First-principles data

r2SCAN predicts that HgIn in R-3m, #166 has a highest phonon frequency ω_max of 121 1/cm, a centroid of the phonon DOS of 59 1/cm, a Debye temperature from the mean phonon frequency of 114 K, a maximum phonon gap of 0 1/cm, an E_ZPE of 11.0 meV atom⁻¹ and a specific heat at constant volume at 298 K of 0.157 J g⁻¹ K⁻¹.
r²SCAN+rVV10 and r²SCAN predicts that LaPS4 in P21/m has a wavenumber of the most intense infrared band of 603 1/cm, an IR intensity of the most intense mode of 532 km/mol, a sum of IR intensities of 1999 km/mol and a highest polar LO phonon frequency of 632 1/cm.
r2SCAN gives RbLa2NbO6 in C2/m, #12 (for T = 600 K) a median MFP of heat-carrying phonons of 16 nm, a median v_g of heat-carrying phonons of 2.6 km s⁻¹ and a median lifetime of heat-carrying phonons of 5.3 ps.
r2SCAN gives rhombohedral GdOF (for T = 600 K) a lattice thermal conductivity along the a axis of 3.9 W/(m K), a lattice thermal conductivity κ_l in the b direction of 3.9 W/(m K) and a κ_L,c of 2.5 W/(m K).
r²SCAN and HSE06 predicts that Eu2SiO3Cl2 in I4/m, #87 has a highest polar LO phonon frequency of 1064 1/cm.
r²SCAN+rVV10 gives GaTe in R3m, #160 (for T = 600 K) a lattice thermal conductivity along the a axis of 7.5 W/(m K), a lattice thermal conductivity κ_l in the b direction of 7.5 W/(m K) and a κ_L,c of 0.72 W/(m K).
r2SCAN gives LaCu3S3 in R-3, #148 (remark: without LO-TO splitting) a highest-frequency Γ mode without LO–TO splitting of 318 1/cm.
r2SCAN predicts that BaCuMgF7 in P2_1/c, #14 has a highest phonon frequency ω_max of 579 1/cm, a highest LO phonon frequency at Γ of 574 1/cm, a centroid of the phonon DOS of 281 1/cm, a Debye temperature from the mean phonon frequency of 539 K, a maximum phonon gap of 13 1/cm and an E_ZPE of 52.3 meV atom⁻¹.
r2SCAN predicts that LaTiTaO6 in C2, #5 has a wavenumber of the most intense infrared band of 350 1/cm, an IR intensity of the most intense mode of 1339 km/mol, a sum of IR intensities of 11533 km/mol and a highest polar LO phonon frequency of 794 1/cm.
r2SCAN gives Y2GeO5 in P2_1/c, #14 a u_rms(Y) along a at 298 K of 0.068 Å, a √⟨u_b²⟩ of Y at 298 K of 0.064 Å, a u_rms,∥c(Y, 298 K) of 0.070 Å, a u_rms(Ge) along a at 298 K of 0.065 Å, a √⟨u_b²⟩ of Ge at 298 K of 0.057 Å and a u_rms,∥c(Ge, 298 K) of 0.069 Å.
r²SCAN+U predicts that Y2NiPdO6 in P2_1/c, #14 (for T = 600 K) has an upper cut-off frequency enclosing 50% of the integrated spectral thermal conductivity κ(ω) of 70 1/cm and an upper cut-off frequency enclosing 90% of the integrated spectral thermal conductivity κ(ω) of 239 1/cm.
r2SCAN predicts that HgB4O7 in Pmn2_1, #31 has an elastic constant C11 of 295 GPa, an elastic constant C12 of 53.5 GPa, an elastic constant C13 of 50.3 GPa, an elastic constant C22 of 316 GPa, an elastic constant C23 of 53.7 GPa and an elastic constant C33 of 374 GPa.